DFT results

Task: estimate the PBE+D3(BJ) result for Al$_5$InGa$_2$Te$_3$Se$_5$ (space group Pm, #6) (remark: doubtful).
Answer: m$_e$* 0.43 m_e